Simulation summary

Task: estimate the LAK on r2SCAN geometries result for an O atom (bonded to 1 In and 3 Zn; to 2 In, 1 Ga and 1 Zn without the defect; 1.82 Å from the defect) at interstitial H (charge -1; as a hydroxyl; nearest metals Zn at 2.2 Å, Zn at 2.3 Å, Ga at 2.4 Å, In at 2.7 Å and In at 3.0 Å) in amorphous InGaZnO4 (remark: such values missed their lab check; a learned potential made the glass; it may ionize in a larger cell; metals trap two of the electrons, and in HSE06 such forms are almost never as stable as charge +1; includes a lasting rearrangement of the glass).
Answer: quadrupole coupling C_Q of ¹⁷O 1.56 MHz